Calculated properties

substrate-free ZrO2 film with a thickness of 8 cation layers, cut parallel to the (101) plane of the polar Pca21 crystal, polar c axis, 37 Å² surface cell with 4 H2O adsorbed per face and 1 H⁺ moved from the P+ face to the P− face
functional: r2SCAN+rVV10
remark: not checked against measurements
interlayer separation Δz between cation planes 7 and 8 (plane 1 at the positive polar surface): 1.811 Å